ZrTa3C4 (I4/mmm, #139) was studied in r2SCAN+D3(BJ)+SOC, where its DOS near EF (about ±0.4 eV) equals 0.285 states/eV per atom.

Within BEEF-vdW, NbWCr2 (P4/mmm, #123) is found to have a DOS near EF (about ±0.4 eV) of 0.661 states/eV per atom.

Within rev-vdW-DF2, CuAuO2 (I4_122, #98) is found to have a DOS near EF (about ±0.4 eV) of 0.476 states/eV per atom.

S_N (site 7 of 8) in Mo5Cr3N8 (P3m1, #156) (12.5% S) was studied in optB88-vdW, where its DOS near EF (about ±0.4 eV) equals 0.638 states/eV per atom.

Ga_B in Ca2IrB (R3m, #160) (1 in 13) was studied in HSE06, where its DOS near EF (about ±0.4 eV) equals 0.431 states/eV per atom.

Within PBEsol, ZrTi5Ga2C2 (Amm2, #38) is found to have a DOS near EF (about ±0.4 eV) of 0.692 states/eV per atom, a maximum phonon frequency at Γ (simulation cell) of 624.8 1/cm and a mixing energy relative to Ti3GaC and Zr3GaC in the Cmcm structure of 10.80 meV atom⁻¹.

Pd2Au16In9 (I4mm, #107) (close pair) was studied in r2SCAN+SOC, where its DOS near EF (about ±0.4 eV) equals 0.314 states/eV per atom.

Ag_Ir (next to 4 Ir and 8 Ta) in Ta3WIr4 (Pmmm, #47) (1 in 16) was studied in r2SCAN+D3(BJ), where its DOS near EF (about ±0.4 eV) equals 0.573 states/eV per atom.